Computed values

DFT-PBEsol predicts that the (101) face of alpha-tellurium(IV) oxide (#92) (12.2 Å slab) has a surface energy of 0.35 J/m2.
BLYP gives the (11$\bar{2}$0) face of GaPt$_2$Y (#194) (10.8 Å slab) (remark: doubtful: it includes the strain energy of another functional's geometry) a surface energy of 0.94 J/m2.
HSE03 predicts that the (100) face of Nb$_2$SnBaO$_8$ (#12) (4.5 Å slab) (remark: doubtful: it includes the strain energy of another functional's geometry) has a surface energy of 1.54 J/m2.
DFT-r2SCAN predicts that the (11$\bar{2}$0) face of Ga$_2$In$_3$P$_4$Sb (#160) (8.2 Å slab) has a surface energy of 0.50 J/m2.
optB88-vdW predicts that the (010) face of LiSeAsS (#8) (5.3 Å slab) (remark: doubtful: it includes the strain energy of another functional's geometry) has a surface energy of 0.33 J/m2.
MACE-MPA-0 (machine-learned potential) gives the (10$\bar{1}$0) face of AuPtRh$_2$Mg$_4$ (#166) (6.4 Å slab) a surface energy of 1.41 J/m2.
HISS gives the (100) face of Ti$_5$Si (#65) (5.9 Å slab) (remark: doubtful: it includes the strain energy of another functional's geometry) a surface energy of 1.89 J/m2.
DFT-r2SCAN predicts that the (100) surface of Np (P4/nmm) (9.1 Å film) has a surface energy of 1.90 J/m2.
r2SCAN+SOC gives the (100) face of Al$_2$PdPtLa (#129) (6.5 Å slab) a surface energy of 1.33 J/m2.
DFT-PBEsol gives the (100) face of Nb$_5$Ta$_8$ (#2) (15.7 Å slab) a surface energy of 2.71 J/m2.
optPBE-vdW predicts that the (11$\bar{2}$0) face of NiPtBa$_2$ (#160) (6.5 Å slab) (remark: doubtful: it includes the strain energy of another functional's geometry) has a surface energy of 0.65 J/m2.
PET-OMat-S (machine-learned potential) gives the (100) face of RuCeSi$_3$ (#107) (10.4 Å slab) a surface energy of 1.35 J/m2.
BEEF-vdW gives the (010) surface of TaRuSi (Pnma) (3.8 Å film) (remark: doubtful: it includes the strain energy of another functional's geometry) a surface energy of 2.63 J/m2.
AM05 predicts that the (101) surface of PtIn2 (I4/mcm) (6.4 Å film) (remark: doubtful: it includes the strain energy of another functional's geometry) has a surface energy of 0.98 J/m2.
DFT-HSE06 gives the (110) face of WNb$_8$ (#139) (20.8 Å slab) (remark: doubtful: it includes the strain energy of another functional's geometry) a surface energy of 2.29 J/m2.
optB88-vdW gives the (110) face of Mo$_2$NbTa (#123) (6.8 Å slab) (remark: doubtful: it includes the strain energy of another functional's geometry) a surface energy of 2.87 J/m2.
optB88-vdW gives the (010) face of AlZn$_2$Rh$_3$ (#65) (18.9 Å slab) (remark: doubtful: it includes the strain energy of another functional's geometry) a surface energy of 2.19 J/m2.
WC predicts that the (001) face of Al$_3$Ga$_2$N$_5$ (#139) (10.3 Å slab) (remark: doubtful: it includes the strain energy of another functional's geometry) has a surface energy of 1.51 J/m2.
DFT-HSE06 predicts that the (10$\bar{1}$0) face of Au$_3$Mg$_4$As (#166) (4.0 Å slab) (remark: doubtful: it includes the strain energy of another functional's geometry) has a surface energy of 0.78 J/m2.
MS1 gives the (10$\bar{1}$0) face of Zn$_3$PtY$_3$Si$_2$ (#189) (17.6 Å slab) (remark: doubtful: it includes the strain energy of another functional's geometry) a surface energy of 1.38 J/m2.
DFT-HSE06 gives the (100) face of ZnHg$_2$Cd$_2$Se$_5$ (#119) (6.4 Å slab) a surface energy of 0.28 J/m2.
r2SCAN+SOC predicts that the (11$\bar{2}$0) face of β-niobium hemicarbide (8.1 Å slab) (remark: doubtful: it includes the strain energy of another functional's geometry) has a surface energy of 3.36 J/m2.
BLYP predicts that the (11$\bar{2}$0) face of Ag$_3$Co$_4$Ir (#156) (5.3 Å slab) (remark: doubtful: it includes the strain energy of another functional's geometry) has a surface energy of 1.13 J/m2.
DFT-PBEsol gives the (010) face of Nb$_2$Ta$_3$C$_5$ (#71) (4.4 Å slab) a surface energy of 1.95 J/m2.
TM gives the (11$\bar{2}$0) face of Bi$_2$AsS (#166) (6.0 Å slab) (remark: doubtful: it includes the strain energy of another functional's geometry) a surface energy of 0.61 J/m2.
optB88-vdW predicts that the (11$\bar{2}$0) face of HgAsP (#160) (5.2 Å slab) (remark: doubtful: it includes the strain energy of another functional's geometry) has a surface energy of 0.54 J/m2.
N12 gives the (001) face of pyrite-type GeN$_2$ (#205) (11.7 Å slab) a surface energy of 1.65 J/m2.
DFT (LDA) gives the (100) face of ZrSbSe (#71) (3.8 Å slab) (remark: doubtful: it includes the strain energy of another functional's geometry) a surface energy of 1.05 J/m2.
PET-OMat-S (machine-learned potential) gives the (001) face of CoHfSi$_2$ (#63) (5.8 Å slab) a surface energy of 1.54 J/m2.
DFT-PBEsol gives the (10-10) surface of YAgAl4Ge2 (R-3m) (4.9 Å film) a surface energy of 1.20 J/m2.
PET-OMat-S (machine-learned potential) gives the (110) face of Bi$_4$Y$_5$S (#87) (6.8 Å slab) a surface energy of 0.70 J/m2.
DFT-PBEsol gives the (110) face of gadolinium chromate(V) (#141) (5.1 Å slab) a surface energy of 0.72 J/m2.